DFT results

Compound & Symmetry & Method & Remark & CBM effective mass [m₀] \\
\hline
Ba5Se4Te & Immm & r2SCAN & doubtful & 0.42 \\
LiAgMoO4 & I-4 & PBEsol+U & - & 0.85 \\